Computed values

Q: What does HSE06+SOC give for the In0.5Ga0.5Sb/In0.0625Al0.4375Ga0.5Sb heterojunction grown on In0.25Al0.75Sb(001)?
A: The conduction band step from In0.5Ga0.5Sb to In0.0625Al0.4375Ga0.5Sb is 0.454 eV, the valence band step from In0.0625Al0.4375Ga0.5Sb to In0.5Ga0.5Sb is 0.184 eV, the theoretical Eg(In0.5Ga0.5Sb) is 0.271 eV and the theoretical Eg(In0.0625Al0.4375Ga0.5Sb) is 0.909 eV.

In experiments on Mg2SiO4 (Pnma), the band gap is 8.8 eV (forsterite, olivine, approximate).
Task: estimate the HSE result for forsterite (magnesium orthosilicate) (space group Pnma, No. 62).
Answer: theoretical direct gap Eg^dir 6.70 eV

Task: estimate the r2SCAN with HSE06 band edges result for Sr on Ge(111).
Answer: Ec − EF at the interface 0.648 eV and EF − Ev at the interface 0.00486 eV

Task: estimate the r2SCAN+rVV10 with HSE06 band edges result for a film of tetragonal NbP(001) on trigonal GeO2(10-11) (remark: this method failed a lab check: a barrier's change between two metals on one substrate).
Answer: Ec − EF at the interface 0.399 eV and EF − Ev at the interface 5.03 eV

Q: What does r2SCAN+rVV10 give for CsCl-type TmTl(100) on orthorhombic PdP2O6(210) (remark: this method failed a lab check: work of separation)?
A: The W_sep is 4.83 J/m².

Task: estimate the r2SCAN+rVV10 result for fcc Pt(110) on AlB2-type ThNi2(10-11).
Answer: W_sep 5.14 J/m², shortest nearest-neighbour distance across the interface 2.48 Å and work function difference (Pt minus ThNi2) 2.14 eV

Q: What does r2SCAN+rVV10 with HSE06 band edges give for Fm-3m Cs2ZrCl6(110) on I-42d CuGaS2(110)?
A: The valence band step from CuGaS2 to Cs2ZrCl6 is -3.12 eV and the conduction band step from CuGaS2 to Cs2ZrCl6 is -0.382 eV.

Q: What does r2SCAN+rVV10 give for rock-salt yttrium nitride (space group Fm-3m, No. 225)?
A: The DFT (r2SCAN+rVV10) work of adhesion to the copper (001) surface is 1.84 J/m².